Calculated properties

[r²SCAN] orthorhombic Sr4RuNbO8 in Cmmm: quadrupole coupling size (Nb) = 26.4 MHz, highest NQR line (Nb) = 4.39 MHz
[r²SCAN] cubic MgTaMn4 in F-43m: volume = 14.2 Å³/atom
[r²SCAN+rVV10] monoclinic Na2NpO2Br4 in C2/m: mean electron effective mass = 39.00 m_e
[r²SCAN+rVV10] rhombohedral Ba2PdSn in R3m: volume = 42.4 Å³/atom